DFT results

orthorhombic ordered In0.25Ga0.25Al0.5Sb (space group P222, #16), +2.25% shear, axes [010] and [100] / HSE / theoretical Eg 0.00 eV
Ag2Sb2MnS6 (space group C2/m) / LDA+SOC / theoretical Eg 0.00 eV
hexagonal Nb3Ni2 (space group P63/mmc, #194), +2.25% shear, axes [11-20] and [0001] / HSE / theoretical Eg 0.00 eV
orthorhombic ordered NbSn1.5Ge0.5 (space group Fdd2, #43), [001] axis strained by +2.4%, remaining dimensions unchanged / HSE / theoretical Eg 0.00 eV
tetragonal W2Ta3Ni (space group P4/mmm, #123) / AM05 / theoretical Eg 0.00 eV
orthorhombic BiInSb2Te6 (space group Imm2, #44) / r²SCAN / theoretical Eg 0.00 eV
orthorhombic ordered Ba0.25Sr0.5Ca0.25S (space group Cmmm, #65), -3% biaxial (001) strain at constant perpendicular cell length / HSE / theoretical Eg 3.06 eV
cubic ordered Ta0.5Nb0.5W0.5Mo0.5 (space group F-43m, #216), uniaxial [001] strain of +2.25% / MS2 / theoretical Eg 0.00 eV
trigonal Hf4VS8Te2 (space group P3m1, #156) / r²SCAN+rVV10 / theoretical Eg 0.00 eV
orthorhombic Ag2SnSe2Te (space group Cmc21, #36) / PBE0-1/3 / theoretical Eg 2.10 eV
trigonal Bi2Sb4SeTe8 (space group P3m1, #156), +2.25% shear, axes [1-100] and [11-20] / r²SCAN+D3(BJ) / theoretical Eg 0.26 eV
trigonal Zr2HfS2Se4 (space group P3m1, #156), ε_biax = +0.75% in the (0001) plane / PBEsol0 / theoretical Eg 1.71 eV
rhombohedral Ta5Pb2C3 (space group R-3m, #166) / SG4 / theoretical Eg 0.00 eV
rhombohedral ScInSe2 (space group R3m, #160) / HSE / theoretical Eg 0.52 eV
orthorhombic TaW3Cu2 (space group Cmmm, #65), uniaxial [010] strain of +3% / GGA-PBEsol / theoretical Eg 0.00 eV
orthorhombic Ba2CdS3 (space group Pnma, #62) / vdW-DF2 / theoretical Eg 2.04 eV